Calculated properties

Compound, Space group, System, measured, Theory, Remark, Result
freieslebenite (AgPbS₃Sb), -, "gap: HSE06, wavelength: 589, thickness: 500", -, r²SCAN+rVV10, -, calculated Kane energy of the transition across the least direct gap 0.19 eV
CuO₂Rb₃, P4₁2₁2, (101)-oriented surface, -, DFT (r2SCAN), perhaps lowered by a distortion, surface energy 0.39 J/m²
pseudobrookite-type Ga₂O₅Ti, -, -, -, r²SCAN+rVV10, -, shear modulus 74 GPa; Young's modulus 198 GPa
Fe5Co, P4/mmm, -, -, r²SCAN+DMFT at 600 K with a fixed double counting, -, resistivity's change with a tenth of the assumed scattering rate 11 %; paramagnet's power factor at 600 K by DMFT 0.0 μW/(cm K²); paramagnet's electronic thermal conductivity at 600 K by DMFT 20.4 W/(m K)
ITeV, I4̄m2, -, -, hybrid DFT (HSE06), -, calculated band gap 1.00 eV
rutile (O₂Ti), -, -, "smallest direct gap 3.2 eV (rutile), density 4.24 g/cm³ (rutile)", hybrid DFT (HSE06), -, calculated least direct gap 3.44 eV; density 4.29 g/cm³; energy above competing phases 31 meV/atom
In₃LiP₂S₂, P4̄m2, -, -, DFT (r2SCAN), -, formation energy -0.74 eV per atom
double perovskite O₆SbScSr₂, P2₁/c, -, -, hybrid DFT (HSE06), -, calculated least direct gap 5.79 eV
Cu3Te2S, Cmcm, -, -, hybrid DFT (HSE06), -, calculated band gap 0.00 eV
Ba₃Ir₂O₉, R3̄c, "j: 1.2, double counting: following, kelvin: 600", -, r²SCAN+DMFT at 600 K with J = 1.2 eV, -, "magnetic ions' share of the states at the poorer edge of the gap by DMFT, taken as 0 if there is no gap or a wide band sets it 36 %"
ZrGeSi, C2/c, -, -, DFT (r2SCAN), -, density 6.13 g/cm³; energy above competing phases 136 meV/atom; cohesive energy 5.26 eV/atom; states at Fermi level 0.32 per eV per atom
CN₄Th₂, P3̄m1, -, -, hybrid DFT (HSE06), -, formation energy -1.36 eV per atom
LaS₆Sb₃, P2₁/m, -, -, r²SCAN+rVV10, -, calculated band gap 1.11 eV
MoN₆Sc₅, C2/m, -, -, DFT (r2SCAN), -, bulk modulus 222 GPa
alpha-Ti, -, -, -, DFT (r2SCAN), -, "spread of the superconducting gap over the Fermi surface in r2SCAN, with any correction for spin-orbit coupling 63 %; London penetration depth without defects in r2SCAN, with any correction for spin-orbit coupling 63 nm; coherence length without defects in r2SCAN, with any correction for spin-orbit coupling 148 nm; product of λ and the phonons' mean square energy in r2SCAN, with any correction for spin-orbit coupling 229 meV²; logarithmic mean energy of the phonons that couple in r2SCAN, with any correction for spin-orbit coupling 16.8 meV"
ErS₂Tl, R3̄m, -, -, DFT (r2SCAN), -, formation energy -1.74 eV per atom
As₂La₃Se, Immm, -, -, DFT (r2SCAN), -, "phonon-limited resistivity at 300 K along the best direction in r2SCAN, with any correction for spin-orbit coupling 21.31 μΩ cm"
Ga₂LaRh, Cmmm, -, -, DFT-PBEsol, -, volume 20.2 Å³ per atom
AuCsS₃Si, C2/m, -, -, hybrid DFT (HSE06), -, calculated band gap 2.85 eV
ordered AgInSe₁.₅S₀.₅, C2, -, -, r²SCAN+rVV10, -, formation energy -0.51 eV per atom
CaNi₅Si₂, I4/mmm, -, -, DFT (r2SCAN), -, net magnetic moment 0.00 μB per atom
GaNTi₂, P6₃/mmc, -, -, DFT (r2SCAN), -, plasma energy in r2SCAN 3.77 eV; resistivity at 300 K of a square wire 8 nm wide in r2SCAN 34.5 μΩ cm; phonon-limited resistivity at 77 K by Ziman's formula in r2SCAN 2.10 μΩ cm; Drude lifetime of the electrons at 300 K in r2SCAN 15.7 fs; rise of the phonon-limited resistivity with temperature at 300 K in r2SCAN 0.422 % per K; ratio of the highest to the lowest resistivity by direction 1.15
BSc₅Se₄, R3̄m, spin-orbit: if heavy, -, DFT (r2SCAN), -, "phonon-limited resistivity at 300 K along the best direction in r2SCAN, with any correction for spin-orbit coupling 64.56 μΩ cm; ratio of the highest to the lowest resistivity by direction in r2SCAN, with any correction for spin-orbit coupling 1.08; phonon-limited resistivity at 77 K by Ziman's formula 11.39 μΩ cm; rise of the phonon-limited resistivity with temperature at 300 K in r2SCAN, with any correction for spin-orbit coupling 0.359 % per K; Drude lifetime of the electrons at 300 K in r2SCAN, with any correction for spin-orbit coupling 7.9 fs; plasma energy in r2SCAN, with any correction for spin-orbit coupling 3.01 eV"
ordered YTe₀.₂₅Se₀.₇₅, P6₃/mmc, -, -, DFT (r2SCAN), -, net magnetic moment 0.00 μB per atom
Ca2GeSe2S2, Ama2, -, -, "PBEsol, with HSE06's band energies", -, "momentum relaxation time of holes 10 fs; hole mobility from full matrix elements, along the best axis 17 cm²/(V s); size of the Seebeck coefficient with 10¹⁸ holes per cm³, by that model 470 μV/K; holes' density-of-states mass on HSE06's bands 1.10 mₑ; weighted electron mobility, the mobility times the density-of-states mass to the power 3/2 16 cm²/(V s); ambipolar mobility 21.7 cm²/(V s)"
In₄La₄O₁₁, P1, -, -, strained cells' stresses (r²SCAN), -, "longitudinal modulus, as AMSET was given it 195 GPa"
double perovskite Cs₂F₆InK, -, -, -, DD-r²SCANH with spin-orbit coupling, -, calculated band gap 11.19 eV
MnS₄Zn₃, P3m1, -, -, r²SCAN+U, -, volume 20.2 Å³ per atom
CaTeO3, R-3, -, -, DFT (r2SCAN), -, density 4.08 g/cm³; energy above competing phases 35 meV/atom; cohesive energy 4.67 eV/atom
Co₁₂Fe₅Tb₂, R3̄m, -, -, DFT (r2SCAN), 4f moments left out, largest atomic moment 2.88 μB; magnetisation 1.56 T; size of the spin polarisation at Fermi level 63 %; lead of parallel spins over the best other order 121 meV per magnetic atom
B₄Nb₃, Immm, -, -, "phonons alone in r²SCAN, at 300 K", -, "mean free path of electrons at 300 K in r2SCAN, with any correction for spin-orbit coupling 11.4 nm; phonon-limited resistivity at 300 K in r2SCAN, with any correction for spin-orbit coupling 9.78 μΩ cm"
N₂U, Fm3̄m, -, -, hybrid DFT (HSE06), -, calculated band gap 1.46 eV